Calculated properties

epsilon-TiH2
functional: PBEsol
Debye temperature from elastic constants: 449.8 K

rhombohedral ScInO3 (R32, no. 155)
functional: r²SCAN
Debye temperature from elastic constants: 529.4 K

orthorhombic Al4AsSb3 (Amm2, no. 38)
functional: PET-MAD-S 1.6 (machine-learned potential)
Debye temperature from elastic constants: 291.4 K

monoclinic Ge3Si7 (Cm, no. 8)
functional: Tersoff (force field)
Debye temperature from elastic constants: 486.7 K

rhombohedral SnGeS2 (R3m, no. 160)
functional: rev-vdW-DF2
Debye temperature from elastic constants: 251.5 K

SiGe (P3m1)
functional: GFN1-xTB (tight binding)
Debye temperature from elastic constants: 376.8 K

CSi7 (P-4m2)
functional: r²SCAN
Debye temperature from elastic constants: 711.5 K

Si2SnGe (P-4m2)
functional: r²SCAN
Debye temperature from elastic constants: 393.9 K

tetragonal Mo2RuCo (P4/mmm, no. 123)
functional: PBEsol
Debye temperature from elastic constants: 481.4 K

trigonal SiSn (P3m1, no. 156)
functional: PBEsol
Debye temperature from elastic constants: 270.0 K

rock-salt MgSe (Fm-3m)
functional: PET-MAD-S 1.6 (machine-learned potential)
Debye temperature from elastic constants: 402.3 K

tetragonal AgAlCl4 (P-42c, no. 112)
functional: PBEsol
Debye temperature from elastic constants: 107.3 K

In2PAs (Pca21)
functional: PET-MAD-S 1.6 (machine-learned potential)
Debye temperature from elastic constants: 272.9 K

monoclinic InAl3N2P2 (Pm, no. 6)
functional: PET-OMat-S (machine-learned potential)
Debye temperature from elastic constants: 512.8 K

orthorhombic InGaPAs (I212121, no. 24)
functional: SevenNet-0 (machine-learned potential)
Debye temperature from elastic constants: 259.9 K

Ga2In2AsSb3 (Pm)
functional: MACE-MPA-0 (machine-learned potential)
Debye temperature from elastic constants: 210.8 K

trigonal InAlAs2 (P3m1, no. 156)
functional: r²SCAN
Debye temperature from elastic constants: 306.0 K

rhombohedral Cd2SSe (R-3m, no. 166)
functional: PBEsol
Debye temperature from elastic constants: 271.8 K

tetragonal Ca2ZrPbO6 (P4/mmm, no. 123)
functional: LDA
Debye temperature from elastic constants: 488.9 K

In2GaP2Sb (Imm2)
functional: PET-OMat-S (machine-learned potential)
Debye temperature from elastic constants: 275.5 K

monoclinic AlNbO4 (P2/c, no. 13)
functional: PBEsol
Debye temperature from elastic constants: 657.1 K

trigonal Zn2SeTe (P3m1, no. 156)
functional: PET-OMat-S (machine-learned potential)
Debye temperature from elastic constants: 231.1 K

rhombohedral GeSnSSe (R3m, no. 160)
functional: optB88-vdW
Debye temperature from elastic constants: 231.2 K

rhombohedral LiAlS2 (R-3m, no. 166)
functional: optB88-vdW
Debye temperature from elastic constants: 569.8 K